Computed values

Within r2SCAN+rVV10, tricarbonyl(trimethylenemethane)ruthenium adsorbed on a full inhibitor layer of benzenethiol (bound by PhSH → C6H5* + S* + ½ H2; 1.9 per nm²), less one molecule per cell, on pristine Ru(0001) (1.57 nm² cell) is found to have a shortest distance from the molecule's C to the surface's Ru of 2.03 angstrom, a height of the precursor Ru atom above the topmost heavy atom of the undisturbed layer of 0.0 angstrom and a net Bader charge of the adsorbed molecule of -1.51 e.